| crystal | theory | remark | thermochemical threshold energy at 0 K [eV] |
|---|---|---|---|
| the gas-phase dissociative electron attachment e⁻ + IrCl(OH) → IrCl + OH⁻ | ωB97M-V//ωB97X-D3(BJ) | not checked against measurements | 2.07 |